Calculated properties

Crystal & Space group & Functional & Remark & E$_{mix}$ (ref. Ba$_{5}$Ca and Ba$_{5}$La, both P4/mmm) [meV atom⁻¹] \\
\hline
LaCaBa$_{10}$ & I4/mmm & PET-MAD-S 1.6 (machine-learned potential) & doubtful: the cell and its end members may not have kept one structure & 6.915 \\